{"formula": "Ga1 Ge1 Mn2 Ru4", "sg": "#166", "xc": "DFT-r2SCAN", "V/N [Å³ per atom]": 13}
{"formula": "Br2 Rh1 Th2", "sg": "#166", "xc": "HSE06+D3", "computed band gap [eV]": 0.0}
{"formula": "Ba1 O3 Zn2", "sg": "#71", "xc": "DFT-r2SCAN", "lattice thermal conductivity along the most conductive direction at 300 K (BTE, r2SCAN) [W/m·K]": 4.32}
{"formula": "TiSi2-type TiGe₂", "xc": "DFT-PBEsol", "ΔEf [eV atom⁻¹]": -0.5}